Computed values

formula	system	method	remark	result
the aqueous oxidation of the Si-Si bond of SiF3-SiH3 (a cluster model of silicon) by H2O2 with NH3	3 further explicit waters, etchant at 1 mol/L, its parts already together, an alternative to the lowest path found, multistep oxidation	DLPNO-CCSD(T)/CBS//B3LYP-D4 plus ωB97M-V/SMD solvation	this method missed its lab check	activation free energy at 25 °C (largest rise from the reactants or any earlier minimum) 44.9 kJ/mol
NH4⁺-assisted cleavage by F⁻ of the Ge–Si bond in a Ge(SiH3)2(OH)-SiH3 cluster representing SiGe in water	1 M pre-complexed etchant, +3 explicit H2O, direct reaction, no adduct formed	ωB97M-V/C-PCM//B3LYP-D4	this method missed its lab check; rough, as its top isn't a saddle; ωB97M-V's barriers for Ge and SiGe are far above those from measured etch rates	activation free energy at 25 °C (largest rise from the reactants or any earlier minimum) 145.3 kJ/mol; log10(k_Eyring/s⁻¹) per bond at 25 °C with 1 mol/L pre-associated etchant -12.7
aqueous cleavage of the Ge-Ge bond of Ge(OH)-Ge at a corner of a ten-atom cage cut from germanium and capped with H, as on a (111) face (a cluster model of germanium) by HF	3 extra explicit H2O, [etchant] = 1 M, associative pathway	r2SCAN-D4/SMD//B3LYP-D4	this method missed its lab check; rough, as its top isn't a saddle; ωB97M-V's barriers for Ge and SiGe are far above those from measured etch rates	activation free energy at 25 °C (largest rise from the reactants or any earlier minimum) 130.1 kJ/mol; log10 k (Eyring, per bond, k in s⁻¹, 25 °C, 1 M etchant) -10.0
the aqueous cleavage of the In-O bond of In(OH)2(H2O)-OIn(OH)2(H2O) (a cluster model of In2O3) by F⁻	3 further explicit waters, etchant at 1 mol/L, a path on which the metal first binds the new group	ωB97M-V/C-PCM//B3LYP-D4	this method missed its lab check; the metal has fewer neighbors than in many solids, so may react far more easily than its film; the metal may hold too few waters; ωB97M-V's barriers on metals are below measured ones; forms with a further bridge, which can be much lower, were left out	activation free energy at 25 °C (largest rise from the reactants or any earlier minimum) 38.3 kJ/mol; log10 k (Eyring, per bond, k in s⁻¹, 25 °C, 1 M etchant) 6.1